Calculated properties

Hf2In3Ti4 (C2/m, no. 12) by DFT-PBEsol -> N(E) within ~0.4 eV of EF 1.035 states/eV per atom
SSe3TaW (Cm, no. 8), Br at the Se position (site 1 of 6), 1 in every 12 substituted by HSE06+D3(BJ) -> N(E) within ~0.4 eV of EF 0.172 states/eV per atom
Ga6N3P2As (Pm), neutral N vacancy (site 3 of 3), 24-atom cell by N12 -> N(E) within ~0.4 eV of EF 0.145 states/eV per atom
In3Se (R-3m) by N12 -> N(E) within ~0.4 eV of EF 0.398 states/eV per atom
As4Ca2Ni3 (P4mm, no. 99), P at the As position (5-fold site), 1 in every 16 substituted by DFT-PBEsol -> N(E) within ~0.4 eV of EF 0.546 states/eV per atom
Ti2V2Mn (Fmmm) by hybrid DFT (HSE06) -> N(E) within ~0.4 eV of EF 0.658 states/eV per atom
orthorhombic Cu2GeSe3 (Imm2) by BEEF-vdW -> N(E) within ~0.4 eV of EF 0.193 states/eV per atom
AsCrMn (P4/nmm, no. 129), Mg at the Mn position, 1 in every 8 substituted by DFT-PBEsol -> N(E) within ~0.4 eV of EF 0.832 states/eV per atom, spin polarization near the Fermi level -2.33 %, net spin magnetic moment per cell 2.517 μB, largest local magnetic moment (spin contribution) 2.878 μB
pyrochlore Ir2La2O7, S at the O position (next to 4 La), 1 in every 28 substituted by hybrid DFT (HSE06) (remark: doubtful: the cell isn't fully relaxed) -> N(E) within ~0.4 eV of EF 0.203 states/eV per atom
CoIr4Ru4 (Imm2, no. 44) by vdW-DF2 -> N(E) within ~0.4 eV of EF 0.986 states/eV per atom
Cu5Rh3 (R-3m, no. 166), neutral Rh vacancy, 32-site supercell by DFT-PBEsol -> N(E) within ~0.4 eV of EF 0.870 states/eV per atom
AlIrSc2 (Fm-3m, no. 225), Hf at the Sc position, 1 in every 16 substituted by TPSS -> N(E) within ~0.4 eV of EF 0.444 states/eV per atom
AsCo2Sc5 (Fmmm, no. 69), Pb at the As position, 1 in every 4 substituted by r²SCAN+SOC -> N(E) within ~0.4 eV of EF 0.941 states/eV per atom
BaCuSi (P2_13, no. 198) by HISS -> N(E) within ~0.4 eV of EF 0.460 states/eV per atom
CrNiPt2 (P4/mmm, no. 123), W at the Cr position, x_W = 12.5% by DFT (LDA) -> N(E) within ~0.4 eV of EF 1.138 states/eV per atom, spin polarization near the Fermi level 58.76 %, net spin magnetic moment per cell 18.75 μB, largest local magnetic moment (spin contribution) 2.836 μB
Mo4Ge3Si5 (P4mm) by DFT (r2SCAN) -> N(E) within ~0.4 eV of EF 0.128 states/eV per atom